DFT results

Crystal & Space group & Case & Functional & Result \\
\hline
In$_{6}$Se$_{7}$ & P2$_{1}$/m & -0.8% uniaxial strain along [010] & PBEsol & energy relative to the unstrained structure 0.321 meV per atom; uniaxial stress σ (positive in tension) -0.492 GPa \\
Sc2O3 & C2/m & -3.6% uniaxial strain along [001], other dimensions held & rigid-ion Morse (force field) & energy relative to the unstrained structure 17.57 meV per atom; uniaxial stress σ (positive in tension) -13.49 GPa \\
CaNi2O4 & I41/a & +3.6% biaxial strain in the (001) plane & MACE-MPA-0 (machine-learned potential) & energy relative to the unstrained structure 9.797 meV per atom; direction-averaged in-plane stress σ$_{ip}$ (positive for tension) 3.603 GPa \\
NiHI & P63/mmc & -0.75% uniaxial strain along [0001] & PET-OMAD-S (machine-learned potential) & energy relative to the unstrained structure 0.417 meV per atom; uniaxial stress σ (positive in tension) -1.087 GPa \\